RPBE//rev-vdW-DF2 predicts that the CCHCCHCHCC adsorbate on Ru(10-11) (remark: the same calculation in rev-vdW-DF2 missed its lab check) has a formation energy (reference species: CH4(g), H2(g)) of 8.58 eV.